The Mg_Si defect in 3C-carborundum (F-43m) (3C polytype, charge +1, spin 3/2, about Td symmetry, nucleus: Si with 4 C at 1.86 to 1.89 Å, 1.86 Å from the atom with the most spin, mean of 12 alike) was studied in DFT-HSE06 (remark: the isotropic part lacks core polarization), where its Fermi-contact hyperfine coupling a for silicon-29 equals 8.59 MHz and its ²⁹Si anisotropic HFCC A_aniso (A∥ = A_iso + 2A_aniso) equals -0.40 MHz.
SiH3CH3* on Mo3Si(110) (Si-terminated) with 8.9 Cl per nm² pre-adsorbed (A = 1.35 nm²) was studied in rev-vdW-DF2, where its d_C–H of the adsorbed species equals 1.10 Å, its d_C–Si of the adsorbed species equals 1.88 Å and its d_Si–H of the adsorbed species equals 1.49 Å.
the aqueous equilibrium [Rh(H2O)6]³⁺ + C6H5N3 ⇌ [Rh(C6H5N3)(H2O)5]³⁺ + H2O (ligand, in any protonation state: benzotriazole) was studied in LC-ωPBE-D3(BJ)/SMD//B3LYP-D4 with no outer waters (remark: the same calculation in ωB97M-V/SMD missed its lab check; the method's mean absolute error on like measurements is 10.4 log units), where its log10 K_assoc at T = 25 °C equals 8.8.
Within rev-vdW-DF2, Ti(CH3)Cl3* on Al3Ti(110) (Al-terminated) with 17.9 Ti per nm² pre-adsorbed (A = 1.4 nm²) (remark: the surface itself rearranges; the program warned about an electronic state; the layer rearranges into a lower form than its reference; it may split as it lands) is found to have a nearest-neighbour distance from adsorbate Ti to surface Ti of 2.65 Å, a nearest-neighbour C_ads–Ti_surf distance of 2.21 Å, a nearest-neighbour Cl_ads–Ti_surf distance of 2.35 Å, a d_Ti–C of the adsorbed species of 2.43 Å, a d_max(C-H) within the adsorbate of 1.12 Å and a d_max(Ti-Cl) within the adsorbate of 2.61 Å.
Within PBEsol on HSE06 geometries, Fe on Ga's site next to Li on Ga's site in wurtzite GaN (P63mc) (charge -2, spin 5/2, about Cs symmetry, nucleus: N with 1 Fe at 1.88 Å, 2 Ga at 1.88 Å and 1 Li at 2.08 Å, 1.88 Å from the atom with the most spin) is found to have a ¹⁴N Fermi contact hyperfine constant of 4.61 MHz, a ¹⁴N dipolar HFCC A_dip (A∥ = A_iso + 2A_dip) of 0.86 MHz, a ¹⁴N quadrupole coupling constant e²qQ/h of -1.25 MHz and a ∫(ρ↑ − ρ↓) dV over the atom's Voronoi cell of 0.310 electrons.
V_N–S_N in wurtzite aluminium nitride (P63mc) (charge +1, spin 1/2, about C1 symmetry, nucleus: Al with 4 N at 1.88 to 1.89 Å, 6.02 Å from the atom with the most spin) was studied in PBEsol on HSE06 geometries, where its aluminum-27 nuclear quadrupole coupling eQV_zz/h equals 2.26 MHz and its ∫(ρ↑ − ρ↓) dV over the atom's Voronoi cell equals 0.008 electrons.
Within r2SCAN on r2SCAN+rVV10 geometries, intact adsorbed trimethyl(pyrrolidino)silane on adsorbate-free Cu (111) facet (coverage = 0.67/nm2) is found to have a work function after adsorption of 3.89 eV.
the reaction SiF* → F* + Si* on Rh(100) was studied in RPBE//rev-vdW-DF2, where its activation energy from the adsorbed reactant equals 2.20 eV.